{"compound": "tetragonal indium monobismuthide", "space_group": "P4/nmm, #129", "method": "GGA-PBEsol", "remark": "without dispersion, so weakly bound layers or chains may lie too far apart", "lattice parameter a [Å]": 4.881, "c-axis lattice parameter [Å]": 4.916, "experiment": "a = 5 Å (tetragonal PbO (B10) type, X-ray diffraction)"}
{"compound": "layered hexagonal (held flat) GaN with Ca on 4.17% of the cation sites and Si on 4.17% of the cation sites", "system": "stress-free, one quasi-random Ga44Ca2Si2N48 cell", "method": "r²SCAN", "remark": "not checked against measurements", "lattice parameter a [Å]": 3.325, "c-axis lattice parameter [Å]": 4.699}
{"compound": "polar orthorhombic (Pca21) ZrO2 with Ge on 9.38% of the cation sites", "system": "stress-free, one quasi-random Zr29Ge3O64 cell", "method": "r2SCAN+rVV10", "remark": "not checked against measurements; the polar phase is strongly distorted", "lattice parameter a [Å]": 5.306, "b-axis lattice parameter [Å]": 5.025, "c-axis lattice parameter [Å]": 5.066}
{"compound": "polar orthorhombic (Pca21) HfO2 with Y on 6.25% of the cation sites and F on 3.12% of the anion sites", "system": "stress-free, one quasi-random Hf30Y2O62F2 cell", "method": "GGA-PBEsol", "remark": "not checked against measurements", "lattice parameter a [Å]": 5.246, "b-axis lattice parameter [Å]": 5.036, "c-axis lattice parameter [Å]": 5.068}